DFT results

Calculations on Zr on Hf's site next to interstitial Cu in monoclinic HfO2 (P21/c) (in its lowest form at each charge) with DD-r2SCAN (remark: not checked against measurements) yield a lowest principal value of the elastic dipole (positive if it expands the crystal) (charge -1, Fermi level at the valence band top) of 8.7 eV, a middle principal value of the elastic dipole (positive if it expands the crystal) (charge -1, Fermi level at the valence band top) of 13.8 eV and a highest principal value of the elastic dipole (positive if it expands the crystal) (charge -1, Fermi level at the valence band top) of 22.3 eV.